DFT results

ordered SnS$_{0.25}$Se$_{1.75}$ (P3m1), chlorine-for-selenium substitution (ClSe) (site 5 of 7), 1 in 21
functional: DFT (LDA)
remark: doubtful
total magnetization of the cell: 0.000 Bohr magnetons
maximum local spin moment: 0.000 Bohr magnetons

sodium monosulfide, slab cut parallel to the (111) plane, about 11 Å thick
functional: BLYP
IP: 3.49 eV

Ni$_4$Pt$_4$Ge$_3$Si$_5$ (Pm), copper-for-nickel substitution (CuNi) (next to 4 Pt and 6 Si), 1 in 8
functional: DFT-r2SCAN
DOS within ~0.4 eV of E$_F$: 0.277 states/eV per atom

Mg3Zn3S2Se4 (P-4m2)
functional: DFT-PBEsol
lattice constant a: 4.017 Å
c-axis lattice parameter: 17.15 Å